{"compound": "amorphous SiO2 capacitor with TiN(001) electrodes and 1.7 excess O atoms per nm²", "system": "Si atom (bonded to 1 H at 1.58 Å, 4 O at 1.71 to 1.89 Å and 1 N at 1.94 Å; bonded to the added H; 2.1 Å into the amorphous SiO2 from the electrode's outer plane) at interstitial H (2.0 Å into the amorphous SiO2 from the electrode's outer plane) in a stack", "method": "PBEsol ΔSCF on r²SCAN geometries", "remark": "atoms' shifts narrowly missed their lab check; one small model of the interface; the oxide's binding energies are probably too high", "Si 2p core-level binding energy referenced to EF and calibrated against one experimental peak [eV]": 102.63}
{"compound": "Si(110)/SiO2/HfO2 stack", "system": "mean line of the regular Si atoms inside the amorphous SiO2 on the channel's upper face in a stack", "method": "r²SCAN ΔSCF on HSE06 geometries", "remark": "one small model of the interface; includes this model's interface dipole", "Si 2p core-level binding energy referenced to the VBM of silicon and calibrated against one experimental peak [eV]": 102.73}
{"compound": "nitrided SiO2 on Si(110)", "system": "mean line of the regular Si atoms inside the Si in a stack", "method": "r²SCAN ΔSCF on HSE06 geometries", "remark": "one small model of the interface", "Si 2p core-level binding energy referenced to the VBM of silicon and calibrated against one experimental peak [eV]": 99.26}
{"compound": "SiO2 on Ge(001)", "system": "mean line of the regular Si atoms inside the amorphous SiO2 in a stack", "method": "r²SCAN ΔSCF on HSE06 geometries", "remark": "one small model of the interface", "B.E. of the Si 2p photoelectron line w.r.t. Ev of Ge, after calibration to one measured line [eV]": 103.20}